DFT results

Task: estimate the rev-vdW-DF2 result for HgI2 (space group Cmc21).
Answer: effective mass of electrons 0.78 m0
In experiments on HgI2 (phase not stated), the electron mass is 0.39 m_e (along c, polaron mass, at 5 K or lower, cyclotron resonance).

Task: estimate the rSCAN result for ordered In0.25Ga0.25Al0.5Sb (space group R3m).
Answer: effective mass of electrons 0.05 m0

Q: What does r2SCAN give for AlB4N5 (space group I-4) (+3% uniaxial strain along [001])?
A: The effective mass of electrons is 0.41 m0.

Task: estimate the revTPSS result for Ca4SnGeSe6 (space group C2/m) (remark: doubtful).
Answer: effective mass of electrons 0.16 m0